Simulation summary

r²SCAN gives BaMgGe (P4/nmm) an occupation n_5p per Ba atom of 6.0, a Ba 5p-band center vs. E_F (occupied states) of -14.17 eV, an occupation n_4s per Ge atom of 1.7, a Ge 4s-band center vs. E_F (occupied states) of -8.02 eV, an occupation n_4p per Ge atom of 4.4 and a Ge 4p-band center vs. E_F (occupied states) of -1.76 eV. r²SCAN gives SrY2Rh9 (R-3m) an occupation n_4d per Y atom of 2.0, an Y 4d-band center vs. E_F (occupied states) of -2.31 eV, an occupation n_4d per Rh atom of 8.3 and a Rh 4d-band center vs. E_F (occupied states) of -2.48 eV. r²SCAN predicts that Ti₄Ta₂Nb₂Mo (P1̄) has an occupation n_3d per Ti atom of 2.8, a Ti 3d-band center vs. E_F (occupied states) of -1.29 eV, an occupation n_5d per Ta atom of 4.1, a Ta 5d-band center vs. E_F (occupied states) of -1.76 eV, an occupation n_4d per Nb atom of 4.4 and a Nb 4d-band center vs. E_F (occupied states) of -1.61 eV. r²SCAN predicts that Sr₂Mn₂O₄Te (Pnma) has an occupation n_5p per Te atom of 5.2 and a DOS-weighted average of E − E_VBM over occupied Te 5p states of -2.01 eV.